Computed values

LaPdSn (Pnma) by r2SCAN meta-GGA → hyperbolic bandwidth 0.00 eV, C* value in CIELAB colour space 5, L* value 73.9, a* value -4, b* value 2, minimum ħω_p over polarizations 2.66 eV
SrLa8Co4 (I4/m) by r2SCAN meta-GGA → hyperbolic bandwidth 0.00 eV, C* value in CIELAB colour space 1, L* value 80, a* value 1, b* value 1, minimum ħω_p over polarizations 1.91 eV
Ti5Ge3 (P63/mcm) by r2SCAN meta-GGA → hyperbolic bandwidth 0.00 eV, C* value in CIELAB colour space 7, L* value 78, a* value 1, b* value 7, minimum ħω_p over polarizations 2.08 eV
Nd5Co2O12 (C2/m) by r2SCAN meta-GGA → hyperbolic bandwidth 0.00 eV, C* value in CIELAB colour space 5, L* value 52, a* value -1, b* value -5, solar absorptance of a flat surface 79 %
Ti5CN4 (R-3m) by r2SCAN meta-GGA → hyperbolic bandwidth 0.00 eV, C* value in CIELAB colour space 26, L* value 64, a* value 23, b* value 12, minimum ħω_p over polarizations 6.16 eV
Hf5CuPb3 (P63/mcm) by r2SCAN meta-GGA → hyperbolic bandwidth 0.00 eV, C* value in CIELAB colour space 2, L* value 74.9, a* value -2, b* value 1, minimum ħω_p over polarizations 1.87 eV
Sc5Si6 (Cmmm) by r2SCAN meta-GGA → hyperbolic bandwidth 0.00 eV, C* value in CIELAB colour space 5, L* value 76, a* value 1, b* value 5, minimum ħω_p over polarizations 2.25 eV
La4SnBi2 (I-42d) by r²SCAN+rVV10 → hyperbolic bandwidth 0.00 eV, C* value in CIELAB colour space 5, L* value 68.4, a* value -3, b* value -4, minimum ħω_p over polarizations 1.40 eV
Sr3Al8 (Immm) by r2SCAN meta-GGA → hyperbolic bandwidth 0.14 eV, C* value in CIELAB colour space 2, L* value 80, a* value -2, b* value -1, minimum ħω_p over polarizations 1.65 eV
Ni2MnTe3 (P63/mmc) by r²SCAN+rVV10 → hyperbolic bandwidth 0.00 eV, C* value in CIELAB colour space 9, L* value 75, a* value 2, b* value 9, minimum ħω_p over polarizations 1.85 eV
CuNb2Te4 (Pm) by r²SCAN+rVV10 → hyperbolic bandwidth 0.00 eV, C* value in CIELAB colour space 4, L* value 67, a* value -1, b* value -4, minimum ħω_p over polarizations 1.26 eV
LaZnSn (P63/mmc) by r2SCAN meta-GGA → hyperbolic bandwidth 0.00 eV, C* value in CIELAB colour space 3, L* value 77, a* value 1, b* value 3, minimum ħω_p over polarizations 1.22 eV
BiSbTe2 (P3m1) by r2SCAN meta-GGA → hyperbolic bandwidth 0.00 eV, C* value in CIELAB colour space 2, L* value 86, a* value -2, b* value 1, solar absorptance of a flat surface 39 %
TiTaMo (I4mm) by r2SCAN meta-GGA → hyperbolic bandwidth 0.00 eV, C* value in CIELAB colour space 1, L* value 79, a* value 0.00, b* value 1, minimum ħω_p over polarizations 3.79 eV
Heusler Ni2HfAl (Fm-3m) by r2SCAN meta-GGA → hyperbolic bandwidth 0.00 eV, C* value in CIELAB colour space 11, L* value 71, a* value -9, b* value 6, minimum ħω_p over polarizations 4.77 eV
Cu4BiP10 (R3m) by r2SCAN meta-GGA → hyperbolic bandwidth 0.00 eV, C* value in CIELAB colour space 3, L* value 68.4, a* value 2, b* value -3, minimum ħω_p over polarizations 1.98 eV